## BaPbSn<sub>2</sub>F<sub>8</sub> in C2/m, No. 12
GLLB-SC results
mean electron effective mass: 1.33 m_e

## BiSb<sub>3</sub>Se<sub>3</sub>Te<sub>3</sub> in Pm, No. 6
PBE+D3 results
remark: doubtful: the gap is so narrow that the bands may be inverted
mean electron effective mass: 0.12 m_e